First-principles data

vacuum-separated HfO2 (100) slab containing 6 cation planes and constructed from the cubic structure (space group Fm-3m), with 1 H2O taken up on each face per 25 Å² cell by r2SCAN+rVV10 (remark: not checked against measurements; the film left that phase as it relaxed, and what it became depends on the search) -> spacing between cation layers 1 and 2 (counted from the surface, mean of both faces) 2.598 Å, spacing between cation layers 2 and 3 (counted from the surface, mean of both faces) 2.615 Å, spacing between cation layers 3 and 4 (counted from the surface, mean of both faces) 2.611 Å